| compound | symmetry | functional | result |
|---|---|---|---|
| IrSn2 | Cmce, No. 64 | r2SCAN meta-GGA | ε″ (interband, 0.5 eV) 49; ε″ (interband, 0.75 eV) 35; ε″ (interband, 1 eV) 23; ε″ (interband, 1.25 eV) 18; ε″ (interband, 1.5 eV) 17; ε″ (interband, 2 eV) 12 |
| BaTiPt | P4/nmm, No. 129 | r2SCAN meta-GGA | ε″ (interband, 0.5 eV) 20; ε″ (interband, 0.75 eV) 17; ε″ (interband, 1 eV) 15; ε″ (interband, 1.25 eV) 21; ε″ (interband, 1.5 eV) 18; ε″ (interband, 2 eV) 13 |
| EuAl2Ge2 | P-3m1, No. 164 | r2SCAN meta-GGA | small-sphere absorption in water over the 400–700 nm range 6.9 μm²/μm³; small-sphere absorption in water over the 700–1350 nm range 3.6 μm²/μm³ |
| Ba2AlSe4 | P21/c, No. 14 | r2SCAN+rVV10 | volume 30.3 Å^3/atom |
| La4P2TeS | P2/m, No. 10 | r2SCAN+rVV10 | shortest La–P bond length 2.93 Å; shortest La–S bond length 3.09 Å; shortest La–Te bond length 3.18 Å |
| Na5Fe2(CO3)2(PO4)2 | Pm, No. 6 | r2SCAN+U | spacing between the uppermost valence band and the next one of like spin 1.03 eV |
| KNpSnCl6 | P-31c, No. 163 | r2SCAN+rVV10 | spacing between the uppermost valence band and the next one of like spin 0.00 eV; energy separation between the spin-up and spin-down valence-band maxima 1.57 eV |
| V5P3 | P63/mcm, No. 193 | r2SCAN meta-GGA | V 3d electron count per atom (filled states) 4.1; band center ε_3d − E_F of occupied V states -2.32 eV; P 3p electron count per atom (filled states) 3.7; band center ε_3p − E_F of occupied P states -5.28 eV |
| Pt2Au | P-3m1, No. 164 | r2SCAN meta-GGA | closest Pt–Pt contact distance 2.80 Å; closest Au–Au contact distance 2.81 Å |
| DyIr3B2 | P6/mmm, No. 191 | r2SCAN meta-GGA | small-sphere absorption in water over the 400–700 nm range 14 μm²/μm³; small-sphere absorption in water over the 700–1350 nm range 4.8 μm²/μm³ |
| ScZrS2 | R3m, No. 160 | r2SCAN meta-GGA | N_3d(E_F) of Sc in states/(eV·Sc atom) 1.45; N_4d(E_F) of Zr in states/(eV·Zr atom) 0.87; N_3p(E_F) of S in states/(eV·S atom) 0.091 |
| CaAg6O8 | Fm-3m, No. 225 | r2SCAN meta-GGA | mean Ag Bader volume 20.5 Å³; mean Ca Bader volume 11.3 Å³; mean O Bader volume 12.4 Å³ |
| ScSeCl | Pmmn | r2SCAN+rVV10 | E_f -2.20 eV per atom |
| Sr2AuAl4Si3 | P-4m2, No. 115 | r2SCAN meta-GGA | ω_p 4.28 eV; rms electron group velocity at E_F 7.39 ×10⁵ m/s; interconnect figure of merit ρλ 22.4 ×10⁻¹⁶ Ω m²; minimum unscreened plasma frequency 1.19 eV; largest principal plasma frequency 5.17 eV; ρλ product along the best axis 15.5 ×10⁻¹⁶ Ω m² |
| pseudobrookite-type Sc2TiO5 | - | r2SCAN meta-GGA | B_0 176 GPa |
| Nb2VS4 | C2/m, No. 12 | r2SCAN meta-GGA | average Nb Bader charge 1.48 e; average V Bader charge 1.40 e; average S Bader charge -1.09 e |